scheelite zirconium germanate / GGA-PBE / mean electron mass: 0.79 m_e
monoclinic GeSiN2O (Cc, #9) / rVV10 / mean electron mass: 0.41 m_e
orthorhombic SnO2 (tin dioxide) (C2221, #20) / GGA-PBEsol / mean electron mass: 0.49 m_e; vs experiment: SnO2 (P42/mnm): electron mass 0.3 m_e (density-of-states)
anatase hafnium oxide, +0.5% biaxial strain in the (001) plane / vdW-DF / mean electron mass: 0.63 m_e